First-principles data

copper(I) sulfide (Cu2S) (No. 178) by DFT-HSE06 → calculated band gap 1.16 eV; vs expt.: Cu2S (P21/c): band gap = 1.2 eV (p-type)
Ca4Ta6O19 (No. 197) by DFT-HSE06 (remark: without LO-TO splitting) → highest zone-center phonon frequency 841 cm-1
BaCo2MnO6 (No. 148) by r2SCAN+U → volume 13.0 Å³/atom
ScTi4N5 (No. 71) by DFT-r2SCAN → density 5.19 g/cm³, energy above competing phases 13 meV/atom, cohesive energy 6.65 eV/atom, states at Fermi level 0.37 per eV per atom
Ba3Ti3O6(BO3)2 (No. 157) by r2SCANh → calculated least direct gap 4.32 eV, calculated band gap with spin-orbit coupling 3.93 eV, density 4.99 g/cm³, energy above competing phases 11 meV/atom
La3Cu3Bi4 (No. 220) by DFT-HSE06 → calculated least direct gap 0.59 eV
In2GeO2N2(001) slab (No. 74) by r2SCAN+rVV10 → ionization energy 5.60 eV
bismuth indate (BiInO3) (No. 161) by r2SCANh → calculated least direct gap 4.47 eV, calculated band gap with spin-orbit coupling 3.87 eV, density 8.55 g/cm³, energy above competing phases 36 meV/atom